{"formula": "Ru substituting for Si at the Σ9 (221)[1-10] symmetric tilt grain boundary in fluorite CoSi2", "case": "0.79 solute atoms per nm²", "xc": "RPBE", "remark": "not checked against measurements", "segregation energy from the same sort of site in bulk CoSi2 (negative if bound) (most stable site) [eV]": -1.26}